First-principles data

Task: estimate the r2SCAN result for tetragonal AgAu$_4$Sr$_2$Zn$_3$ (space group P$\bar{4}$m2).
Answer: mean Bader basin volume (Sr) 19.4 Å³, mean Bader basin volume (Ag) 21.3 Å³, mean Bader basin volume (Au) 27.5 Å³ and mean Bader basin volume (Zn) 15.8 Å³

Q: What does r2SCAN give for orthorhombic PdPt$_2$Sc$_5$ (space group Pbam)?
A: The electrons per atom (filled shells, Sc 3d) is 1.8, the band centre from the Fermi level (filled shells, Sc 3d) is -2.10 eV, the electrons per atom (filled shells, Pd 4d) is 9.3, the band centre from the Fermi level (filled shells, Pd 4d) is -4.07 eV, the electrons per atom (filled shells, Pt 5d) is 9.0 and the band centre from the Fermi level (filled shells, Pt 5d) is -3.69 eV.

Q: What does r2SCAN give for rhombohedral B$_2$BaGeO$_6$ (space group R$\bar{3}$)?
A: The volume is 12 Å³/atom.

Task: estimate the HSE06 result for triclinic Co$_3$O$_8$Sr$_2$ (space group P$\bar{1}$).
Answer: calculated least direct gap 2.69 eV

Q: What does r2SCAN give for tetragonal As$_2$BaCoMn (space group I$\bar{4}$m2)?
A: The mean Bader charge (Ba) is 1.36 e, the mean Bader charge (Mn) is 0.80 e, the mean Bader charge (Co) is 0.30 e and the mean Bader charge (As) is -1.22 e.

Task: estimate the r2SCAN result for orthorhombic Ag$_5$Mg$_6$Sn (space group Immm).
Answer: interband ε2 (0.5 eV) 123, interband ε2 (0.75 eV) 60, interband ε2 (1 eV) 40, interband ε2 (1.25 eV) 39, interband ε2 (1.5 eV) 33 and interband ε2 (2 eV) 21

Q: What does r2SCAN give for CuAuZnAl (space group F-43m)?
A: The bulk modulus is 140 GPa.

Q: What does r2SCAN give for tetragonal Ge$_2$SnY$_4$ (space group I$\bar{4}$2d)?
A: The electrons per atom (filled shells, Ge 4s) is 1.4, the band centre from the Fermi level (filled shells, Ge 4s) is -8.40 eV, the electrons per atom (filled shells, Ge 4p) is 3.3 and the band centre from the Fermi level (filled shells, Ge 4p) is -2.14 eV.